Compound & Space group & Case & Theory & Remark & Result \\
\hline
L12 FePd3 & Pm-3m & +3% biaxial strain in the (110) plane & MEAM (force field) & - & lowest optical-branch frequency at the BZ center (negative for an imaginary mode) 103.9 cm⁻¹ \\
Pd2In3 & P-3m1 & -2.4% biaxial strain in the (0001) plane, other dimensions held & PET-OMat-S (machine-learned potential) & - & lowest optical-branch frequency at the BZ center (negative for an imaginary mode) 87.04 cm⁻¹ \\
SnS2 & R-3m & -1.6% biaxial strain in the (0001) plane & rVV10 & - & lowest optical-branch frequency at the BZ center (negative for an imaginary mode) 23.89 cm⁻¹ \\
PF₃ (phosphorus trifluoride) & Ama2 & - & rVV10 & - & lowest optical-branch frequency at the BZ center (negative for an imaginary mode) 41.06 cm⁻¹ \\
AlCo₂Ta & Fm3̄m & - & SevenNet-0 (machine-learned potential) & - & lowest optical-branch frequency at the BZ center (negative for an imaginary mode) 57.24 cm⁻¹ \\
LiNaSbTl & R3m & - & PBEsol & doubtful: it relaxed to a cell whose proportions differ from the given one's by over 8% & lowest optical-branch frequency at the BZ center (negative for an imaginary mode) 78.60 cm⁻¹ \\
Se₄Si₃ & Pbam & ε_[010] = -0.8%, uniaxial & PBEsol & - & lowest optical-branch frequency at the BZ center (negative for an imaginary mode) 47.18 cm⁻¹ \\
PdSnTe₂ & R3̄m & - & PBEsol & - & lowest optical-branch frequency at the BZ center (negative for an imaginary mode) 86.34 cm⁻¹; phonon-induced electrical resistivity parallel to the basal plane at room temperature 15.85 uOhm cm; 300 K lattice-scattering resistivity along c 13.51 uOhm cm; λ 0.579; electron MFP at room temperature 7.040 nm \\
CaNiRhSi₂ & I4̄m2 & ε_[110] = +2.4%, uniaxial & SevenNet-l3i5 (machine-learned potential) & - & lowest optical-branch frequency at the BZ center (negative for an imaginary mode) 123.5 cm⁻¹ \\
FLiPbTe & P4/nmm & under an applied pressure of 6 GPa & r²SCAN & - & lowest optical-branch frequency at the BZ center (negative for an imaginary mode) 51.70 cm⁻¹; one-third of the trace of the high-frequency dielectric tensor 7.407; orientationally averaged refractive index in the long-wavelength limit 2.721 \\
ilmenite-type magnesium metasilicate & - & under +6.75% shear between [112̄0] and [0001] & rigid-ion Morse (force field) & - & lowest optical-branch frequency at the BZ center (negative for an imaginary mode) 181.6 cm⁻¹ \\
Ga₂MgRu₂Zn & P3̄m1 & - & PBEsol & - & lowest optical-branch frequency at the BZ center (negative for an imaginary mode) 93.57 cm⁻¹; phonon-induced electrical resistivity parallel to the basal plane at room temperature 18.77 uOhm cm; 300 K lattice-scattering resistivity along c 70.26 uOhm cm; λ 0.409; electron MFP at room temperature 5.905 nm \\
Co₂CuNb₃ & P3̄m1 & - & PBEsol & - & lowest optical-branch frequency at the BZ center (negative for an imaginary mode) 113.5 cm⁻¹ \\
CdMg₃S₈Zn₄ & P3m1 & - & PET-OMAD-S (machine-learned potential) & - & lowest optical-branch frequency at the BZ center (negative for an imaginary mode) 26.78 cm⁻¹; average lattice thermal conductivity at room temperature 8.659 W m⁻¹ K⁻¹; phonon thermal conductivity κ_ph in the plane normal to c at room temperature 10.65 W m⁻¹ K⁻¹; lattice contribution to the c-axis thermal conductivity at room temperature 4.668 W m⁻¹ K⁻¹; lattice thermal conductivity (κ_xx + κ_yy + κ_zz)/3 at room temperature with one isotope per element 9.025 W m⁻¹ K⁻¹ \\
Ag₅Cd & F4̄3m & - & PBEsol & - & lowest optical-branch frequency at the BZ center (negative for an imaginary mode) -49.39 cm⁻¹ \\
hexagonal tungsten carbide & P6̄m2 & under +4.5% shear between [0001] and [112̄0] & MACE-MPA-0 (machine-learned potential) & - & lowest optical-branch frequency at the BZ center (negative for an imaginary mode) 558.0 cm⁻¹ \\
Na₂Te₅ & C2/m & - & SevenNet-l3i5 (machine-learned potential) & - & lowest optical-branch frequency at the BZ center (negative for an imaginary mode) -32.97 cm⁻¹ \\
NaLuSe2 & R-3m & - & PBEsol & - & lowest optical-branch frequency at the BZ center (negative for an imaginary mode) 108.8 cm⁻¹ \\
NbSi₂Ti₂ & P4/mbm & - & WC & - & lowest optical-branch frequency at the BZ center (negative for an imaginary mode) 118.7 cm⁻¹ \\
BiPtTe & Pmn2₁ & keeping the PtSbTe lattice & MACE-MPA-0 (machine-learned potential) & - & lowest optical-branch frequency at the BZ center (negative for an imaginary mode) 41.28 cm⁻¹ \\
Ra2YAsO6 & Fm-3m & - & PBEsol & - & lowest optical-branch frequency at the BZ center (negative for an imaginary mode) 100.1 cm⁻¹; one-third of the trace of the high-frequency dielectric tensor 4.636; orientationally averaged refractive index in the long-wavelength limit 2.153; Δn (n_e − n_o) 0.000 \\
MoNbP₃V & R3 & - & r²SCAN & - & lowest optical-branch frequency at the BZ center (negative for an imaginary mode) 202.7 cm⁻¹ \\
Lu2NS & R3m & - & PET-OMat-S (machine-learned potential) & - & lowest optical-branch frequency at the BZ center (negative for an imaginary mode) 101.2 cm⁻¹ \\
CuMgPd₂ & Fm3̄m & - & PET-OMat-S (machine-learned potential) & - & lowest optical-branch frequency at the BZ center (negative for an imaginary mode) 134.5 cm⁻¹ \\
ZrNi6Al & P4/mmm & +3% biaxial strain in the (110) plane, other dimensions held & MACE-MPA-0 (machine-learned potential) & - & lowest optical-branch frequency at the BZ center (negative for an imaginary mode) 115.1 cm⁻¹ \\
AuClIRb & R3m & - & r²SCAN & - & lowest optical-branch frequency at the BZ center (negative for an imaginary mode) 47.16 cm⁻¹; one-third of the trace of the high-frequency dielectric tensor 2.425; orientationally averaged refractive index in the long-wavelength limit 1.557; Δn (n_e − n_o) 0.263 \\
BiOsPd & F4̄3m & - & optB88-vdW & - & lowest optical-branch frequency at the BZ center (negative for an imaginary mode) 126.5 cm⁻¹ \\
NiSiTa & F4̄3m & - & HSE12s & - & lowest optical-branch frequency at the BZ center (negative for an imaginary mode) 240.8 cm⁻¹ \\
Ni₅Sc & F4̄3m & under biaxial strain of +1.6% in the (111) plane & HSE06 & - & lowest optical-branch frequency at the BZ center (negative for an imaginary mode) 105.3 cm⁻¹ \\
Ga₄N₅Y & I4/m & - & PET-OMAD-S+D3(BJ) (machine-learned potential) & - & lowest optical-branch frequency at the BZ center (negative for an imaginary mode) -239.3 cm⁻¹ \\
AlAs₂In₃Sb₂ & R3m & under biaxial strain of -2.4% in the (0001) plane & MACE-MPA-0 (machine-learned potential) & - & lowest optical-branch frequency at the BZ center (negative for an imaginary mode) 25.40 cm⁻¹ \\
As₃GaIn₃Sb & Pmm2 & - & PBEsol & - & lowest optical-branch frequency at the BZ center (negative for an imaginary mode) 38.20 cm⁻¹ \\